Simulation summary

K2LiNbO4 in #12 by HSE06 → calculated smallest direct band-gap energy Eg,dir 5.80 eV, calculated SOC-corrected band gap 5.80 eV
C15H13NO in #9 by r2SCAN+rVV10 → me* 3.00 mₑ
Rh7Al3 in #12 by r2SCAN → worst-axis resistivity scaling figure of merit ρ0 × λ 30.0 ×10⁻¹⁶ Ω m²
ScMg2Pt9 in #123 by r2SCAN → worst-axis resistivity scaling figure of merit ρ0 × λ 11.8 ×10⁻¹⁶ Ω m²
Sr2PdPt4Si3 in #115 by r2SCAN → mean net atomic charge of Sr from Bader analysis 1.43 e, mean net atomic charge of Pd from Bader analysis -0.25 e, mean net atomic charge of Pt from Bader analysis -1.28 e, mean net atomic charge of Si from Bader analysis 0.84 e
SrNdAuTe3 in #63 by r2SCAN+rVV10 → a-axis electron effective mass 0.34 mₑ, me* along c 1.2 mₑ, me* along b 1.7 mₑ
MgZnTe2 in Pmc21 by r2SCAN+rVV10 → a-axis electron effective mass 0.14 mₑ, me* along c 0.22 mₑ, me* along b 0.24 mₑ
CmHPo in #187 by r2SCAN → density of states effective mass for electrons 0.61 mₑ, conduction band effective density of states Nc at 300 K 1.2e+19 cm^-3, energy separation to the next conduction band of the same spin 0.09 eV, mh 0.64 mₑ, effective hole mass for density of states calculations 1.5 mₑ, VB effective density of states at 300 K 4.7e+19 cm^-3
Sr2Pd in #62 by r2SCAN → zz component of the Pd electric-field-gradient tensor in its principal axis system -4.33 ×10²¹ V/m², ηQ(Pd) 0.01, magnitude of the Pd quadrupole coupling constant 69.0 MHz, max. NQR freq. (Pd) 20.7 MHz
Ti6CBi in #166 by r2SCAN (remark: metallic, and in good metals electrons carry most of the heat) → B/G ratio 1.69, compressional wave velocity 6.04 km/s, shear-wave speed cs 3.47 km/s, mean acoustic wave velocity 3.86 km/s, Debye temperature 448 K, glass limit of κ_lat 1.1 W/m-K
Li4Sr3Ge2N6 in C2/m by r2SCAN → Ge–N nearest-neighbor distance 1.83 Å, Li–N nearest-neighbor distance 1.98 Å, Sr–N nearest-neighbor distance 2.62 Å
Sc6NS5 in #12 by r2SCAN → real permittivity ε′ at 633 nm -3.7, ε2 at 633 nm 4.8